At the binary-encounter-Bethe (BEB) theory on G0W0 levels//ωB97X-D3(BJ) level, gaseous BMe2(CH2tBu) (name: dimethyl(neopentyl)borane) (remark: not checked against measurements) shows a total electron-impact ionization cross section at 12 eV of 0.381 Å², a total electron-impact ionization cross section at 15 eV of 2.59 Å², a total electron-impact ionization cross section at 20 eV of 8.15 Å², a total electron-impact ionization cross section at 30 eV of 16.1 Å², a total electron-impact ionization cross section at 50 eV of 22.3 Å² and a total electron-impact ionization cross section at 70 eV of 23.4 Å².
According to binary-encounter-Bethe (BEB) theory on G0W0 levels//ωB97X-D3(BJ), gaseous Al(CH2tBu)Cl2 (name: dichloro(neopentyl)aluminium) (remark: not checked against measurements) has a total electron-impact ionization cross section at 12 eV of 0.258 Å², a total electron-impact ionization cross section at 15 eV of 2.88 Å², a total electron-impact ionization cross section at 20 eV of 8.65 Å², a total electron-impact ionization cross section at 30 eV of 16.6 Å², a total electron-impact ionization cross section at 50 eV of 22.8 Å² and a total electron-impact ionization cross section at 70 eV of 23.9 Å².
According to binary-encounter-Bethe (BEB) theory on G0W0 levels//ωB97X-D3(BJ), gaseous BCl3(thf) (name: trichloro(tetrahydrofuran)boron) (remark: not checked against measurements) has a total electron-impact ionization cross section at 12 eV of 0.644 Å², a total electron-impact ionization cross section at 15 eV of 3.29 Å², a total electron-impact ionization cross section at 20 eV of 8.67 Å², a total electron-impact ionization cross section at 30 eV of 16.6 Å², a total electron-impact ionization cross section at 50 eV of 23.1 Å² and a total electron-impact ionization cross section at 70 eV of 24.4 Å².